DFT results

* amorphous In-Ga-Zn-O (In:Ga:Zn = 1:1:2), O atom (neighbours Ga at 1.88 Å (which has 5 O), Zn at 1.92 Å (4 O), In at 2.10 Å (5 O)), defect-free, quenched sample 1, 1 eV broadening, energy scale calibrated to ZnO's measured peak: LAK with a full core hole on r2SCAN geometries (remark: such values missed their lab check; a learned potential made the glass) leading-edge position of the O K-edge XAS at σ_abs = 0.25 Mb 531.61 eV, O K-edge absorption centroid position in the 528–548 eV window 538.90 eV, O K-edge XANES peak energy (peak 1 of 5) 533.2 eV, photon energy of O K-edge absorption peak 2 of 5 535.7 eV, oxygen K-edge NEXAFS peak position (3rd peak out of 5) 538.0 eV, position of the 4th of 5 absorption peaks at the O K edge 539.9 eV